First-principles data

Compound & Symmetry & Theory & Result \\
\hline
Ti$_{3}$IrO(130) slab & Cmcm & r²SCAN & work function 4.05 eV \\
Sr$_{9}$Ho$_{2}$Bi$_{2}$Se$_{9}$ & C2/m & r²SCAN & energy of formation -2.08 eV/atom \\